First-principles data

Q: What does r2SCAN give for orthorhombic-I zirconium oxide in #61 (+1.6% (001) biaxial strain)?
A: The effective mass of electrons is 1.37 m0.

Task: estimate the optB88-vdW result for KSe₂Ta in #194.
Answer: effective mass of electrons 0.66 m0

Task: estimate the HSE06+D3(BJ) result for S2As2O9 in P21/c.
Answer: effective mass of electrons 1.43 m0

Q: What does WC give for BaBi₂O₆Sr₂ in #139?
A: The effective mass of electrons is 0.55 m0.

Q: What does HSE06 give for LuOSi in #166 ([112̄0], [11̄00] shear strain component = +2.25%)?
A: The effective mass of electrons is 0.26 m0.

Task: estimate the mBJ result for O₈SiY₄ in #12 (P = 3 GPa).
Answer: effective mass of electrons 1.48 m0

Task: estimate the r2SCAN result for BrCl₅Cs₂Ge in #107.
Answer: effective mass of electrons 0.62 m0

Q: What does PBEsol give for BiCsGeI₆ in #149?
A: The effective mass of electrons is 0.53 m0.